DFT results

ψ-In2Au3
functional: GGA-PBEsol
DOS near E_F (about ±0.2 eV): 0.298 states/eV per atom

Al5Cu (Amm2)
functional: AM05
DOS near E_F (about ±0.2 eV): 0.400 states/eV per atom

Ti6BSi2 (P-62m), (0001) plane strained biaxially by +1.6%, remaining dimensions unchanged
functional: GGA-PBEsol
DOS near E_F (about ±0.2 eV): 0.644 states/eV per atom
E_strained − E_unstrained: 8.592 meV atom⁻¹
⟨σ_∥⟩ (tension positive): 5.853 GPa

B1-MoN
functional: PBE+SOC
DOS near E_F (about ±0.2 eV): 0.842 states/eV per atom

Sn3Ge7 (R3m), +0.75% (0001) biaxial strain
functional: r2SCAN+rVV10
DOS near E_F (about ±0.2 eV): 0.095 states/eV per atom

MoNbHf2Si4 (Pmmm)
functional: PW91
DOS near E_F (about ±0.2 eV): 0.634 states/eV per atom

Sn2In2Ag2Au3 (Imm2), -2.25% (100) biaxial strain
functional: GGA-PBEsol
DOS near E_F (about ±0.2 eV): 0.362 states/eV per atom

CuZnSe2 (R3m)
functional: r2SCAN meta-GGA
DOS near E_F (about ±0.2 eV): 0.482 states/eV per atom
mean magnitude of the group velocity on the Fermi surface: 4.490 10⁵ m/s

IrSn4 (Ccce), +1.5% biaxial strain in the (001) plane, other dimensions held
functional: r2SCAN meta-GGA
DOS near E_F (about ±0.2 eV): 0.360 states/eV per atom
⟨σ_∥⟩ (tension positive): 2.687 GPa

Cr2BaSb2S (P4/mmm)
functional: GGA-PBEsol
DOS near E_F (about ±0.2 eV): 0.451 states/eV per atom
spin polarization around the Fermi energy: 42.79 %
maximum local spin moment: 3.202 Bohr magnetons

Tl2Ga2SbBi3 (Pm)
functional: r2SCAN+rVV10
DOS near E_F (about ±0.2 eV): 0.449 states/eV per atom

MoNbSe3Te (P3m1), +2% (0001) biaxial strain
functional: r2SCAN+D3(BJ)
remark: doubtful: the average over energy may be far from the value at the Fermi level itself, and can even change the other way
DOS near E_F (about ±0.2 eV): 0.512 states/eV per atom

B2 ZnAg, uniaxially strained by +1% along [111], zero transverse strain
functional: GGA-PBE
DOS near E_F (about ±0.2 eV): 0.252 states/eV per atom
mean magnitude of the group velocity on the Fermi surface: 14.01 10⁵ m/s
E_strained − E_unstrained: 0.546 meV atom⁻¹
uniaxial stress (tension positive): 1.437 GPa

NiIrDy2 (Fm-3m)
functional: GGA-PBE
DOS near E_F (about ±0.2 eV): 6.705 states/eV per atom
mean magnitude of the group velocity on the Fermi surface: 0.575 10⁵ m/s
spin polarization around the Fermi energy: -93.10 %
maximum local spin moment: 4.796 Bohr magnetons

CuCo (P4/nmm)
functional: optB88-vdW
DOS near E_F (about ±0.2 eV): 0.874 states/eV per atom
mean magnitude of the group velocity on the Fermi surface: 3.395 10⁵ m/s
spin polarization around the Fermi energy: -62.95 %
maximum local spin moment: 1.510 Bohr magnetons

Zn3AuMn4 (P4/mmm)
functional: GGA-PBEsol
DOS near E_F (about ±0.2 eV): 0.636 states/eV per atom
spin polarization around the Fermi energy: -34.45 %
maximum local spin moment: 3.613 Bohr magnetons

ZrHf4N5 (R-3m), +2% (010) biaxial strain
functional: GGA-PBEsol
DOS near E_F (about ±0.2 eV): 0.309 states/eV per atom
E_strained − E_unstrained: 14.93 meV atom⁻¹
⟨σ_∥⟩ (tension positive): 10.16 GPa

L12 Co3Ta (Pm-3m), under an applied pressure of 1.5 GPa
functional: r2SCAN meta-GGA
DOS near E_F (about ±0.2 eV): 0.683 states/eV per atom
mean magnitude of the group velocity on the Fermi surface: 3.016 10⁵ m/s

TaNbSe3 (P21/m), at 6 GPa
functional: GGA-PBE
DOS near E_F (about ±0.2 eV): 0.396 states/eV per atom

TiGe (P-3m1)
functional: GGA-PBEsol
DOS near E_F (about ±0.2 eV): 0.917 states/eV per atom

TlIn3SbBi3 (Amm2), +1.5% (001) biaxial strain
functional: DFT-LDA
remark: doubtful
DOS near E_F (about ±0.2 eV): 0.374 states/eV per atom

AuHf (Pm-3m)
functional: GGA-PBEsol
DOS near E_F (about ±0.2 eV): 1.202 states/eV per atom
mean magnitude of the group velocity on the Fermi surface: 3.955 10⁵ m/s
stiffness matrix element C11: 157.9 GPa
stiffness matrix element C44: 41.71 GPa

Cu2Sc (P6/mmm), under an applied pressure of 3 GPa
functional: revTPSS
DOS near E_F (about ±0.2 eV): 0.718 states/eV per atom
mean magnitude of the group velocity on the Fermi surface: 4.544 10⁵ m/s

MgCu2SiO4 (P-3m1), under an applied pressure of 9 GPa
functional: GGA-PBEsol
remark: doubtful
DOS near E_F (about ±0.2 eV): 0.259 states/eV per atom